First-principles data

DFT-r2SCAN predicts that the (10-12) surface of AlTi<sub>4</sub>N<sub>3</sub> MAX phase has a surface energy of 2.16 J/m^2.

DFT-PBEsol gives the (20-1) surface of monoclinic Au3 Bi1 Sr2 (space group P2<sub>1</sub>/m, No. 11) a surface energy of 0.73 J/m^2.

DFT-r2SCAN gives the (011) surface of wolframite-type GaTaO<sub>4</sub> a surface energy of 1.16 J/m^2.

DFT-r2SCAN predicts that the (21-30) surface of hexagonal Ga1 O3 Tm1 (space group P6<sub>3</sub>cm, No. 185) has a surface energy of 1.16 J/m^2.

DFT-r2SCAN gives the (102) surface of zeta-Fe2N-type W<sub>2</sub>C a surface energy of 2.72 J/m^2.

DFT-r2SCAN gives the (12-32) surface of rhombohedral O6 V1 Y3 (space group R-3, No. 148) a surface energy of 1.46 J/m^2.

r2SCAN+rVV10 predicts that the (101) surface of In4S (space group I4/m) (remark: perhaps lowered by a distortion) has a surface energy of 0.42 J/m^2.

DFT-r2SCAN predicts that the (120) surface of orthorhombic O5 Sr2 Zn3 (space group Amm2, No. 38) has a surface energy of 0.79 J/m^2.

r2SCAN+rVV10 gives the (001) surface of tetragonal Ba7 Bi3 O2 (space group I4/mmm, No. 139) a surface energy of 0.45 J/m^2.

DFT-r2SCAN predicts that the (10-11) surface of hexagonal Au10 Ga16 Na5 (space group P6<sub>3</sub>/m, No. 176) (remark: perhaps lowered by a distortion) has a surface energy of 0.74 J/m^2.

DFT-r2SCAN gives the (110) surface of tetragonal O6 Sn1 Ti2 (space group P4<sub>2</sub>/mnm, No. 136) a surface energy of 0.77 J/m^2.

DFT-r2SCAN predicts that the (20-1) surface of monoclinic Cr2 Te4 Ti1 (space group C2/m, No. 12) has a surface energy of 0.28 J/m^2.

r2SCAN+rVV10 gives the (001) surface of Bi3InTe4 (space group Pm) a surface energy of 0.15 J/m^2.

r2SCAN+rVV10 predicts that the (100) surface of tetragonal Ag1 Ge1 In1 S4 (space group I-4, No. 82) has a surface energy of 0.56 J/m^2.

r2SCAN+rVV10 predicts that the (301) surface of orthorhombic Bi1 Ga1 Te1 (space group Pnma, No. 62) (remark: perhaps lowered by a distortion) has a surface energy of 0.55 J/m^2.

DFT-r2SCAN gives the (111) surface of Fe5AlSi4 (space group P4/mmm) (no spin) a surface energy of 2.53 J/m^2.

r2SCAN+rVV10 predicts that the (101) surface of monoclinic Mg1 Se3 Zn2 (space group Cc, No. 9) has a surface energy of 0.58 J/m^2.

DFT-r2SCAN predicts that the (01-15) surface of rhombohedral Li1 Rh4 Sc3 (space group R-3m, No. 166) has a surface energy of 1.90 J/m^2.

DFT-r2SCAN predicts that the (301) surface of NdCd6 (space group I4/mmm) has a surface energy of 0.71 J/m^2.

DFT-r2SCAN predicts that the (111) surface of A15 Mo<sub>3</sub>Pt (space group Pm-3n, No. 223) has a surface energy of 2.90 J/m^2.

DFT-r2SCAN gives the (0001) surface of rhombohedral Cs1 La1 Se2 (space group R-3m, No. 166) a surface energy of 0.37 J/m^2.

r2SCAN+rVV10 gives the (102) surface of beta-BaZn<sub>2</sub>As<sub>2</sub> (space group I4/mmm, No. 139) a surface energy of 0.70 J/m^2.

DFT-r2SCAN predicts that the (013) surface of VNiP (space group Pnma) has a surface energy of 2.01 J/m^2.

r2SCAN+rVV10 predicts that the (11-20) surface of Zn5Se4S (space group R3m) has a surface energy of 0.56 J/m^2.

r2SCAN+U predicts that the (001) surface of monoclinic Co1 Nb1 O4 (space group C2/m, No. 12) (no spin) has a surface energy of 1.21 J/m^2.

DFT-r2SCAN gives the (10-14) surface of rhombohedral Gd1 Li1 Te2 (space group R-3m, No. 166) a surface energy of 0.34 J/m^2.

r2SCAN+rVV10 gives the (110) surface of MgAl2SnAs4 (space group I-42m) a surface energy of 0.86 J/m^2.

DFT-r2SCAN gives the (001) surface of CuGa2AsTe2 (space group I-4m2) (remark: may be polar) a surface energy of 0.99 J/m^2.

DFT-r2SCAN gives the (101) surface of tetragonal Ga1 Sn2 Ta5 (space group I4/mcm, No. 140) a surface energy of 1.83 J/m^2.

DFT-r2SCAN predicts that the (201) surface of orthorhombic Fe5 Ir1 (space group Cmmm, No. 65) has a surface energy of 2.64 J/m^2.

DFT-r2SCAN gives the (011) surface of orthorhombic S4 Sb1 Sc5 (space group Immm, No. 71) a surface energy of 0.66 J/m^2.

DFT-r2SCAN predicts that the (130) surface of orthorhombic B1 Co1 Fe1 (space group Fmmm, No. 69) has a surface energy of 2.71 J/m^2.